| formula | symmetry | system | theory | energy of disordered spins above the order [meV per spin] | share of their size that disordered spins keep [%] | change of pressure as the spins disorder [GPa] |
|---|---|---|---|---|---|---|
| AlFeZr | Imma, #74 | transition: Curie | DFT-r2SCAN | 175 | 101 | 0.0 |